Simulation summary

When Ca3HfSnO7 [I4mm, No. 107] is calculated with r2SCAN meta-GGA, the formation energy from the elements is -3.02 eV per atom. When Nb3Co2Mo2 [R-3m, No. 166] is calculated with PET-OMat-S (machine-learned potential), the formation energy from the elements is 0.17 eV per atom. We ran r2SCAN meta-GGA on EuAuP [I-4m2, No. 119] and found that its elastic stiffness coefficient c13 is 56.05 GPa, its elastic stiffness coefficient c33 is 153.2 GPa, its elastic stiffness coefficient c44 is 30.77 GPa, its highest spin moment of any atom is 6.883 μB, its isotropic Poisson ratio (VRH) is 0.306 and its longitudinal sound speed in the polycrystalline material is 3.649 km/s. We ran GFN1-xTB (tight binding) on Pd6Pt [C2/m] and found that its V/N is 16.0 Å³ per atom.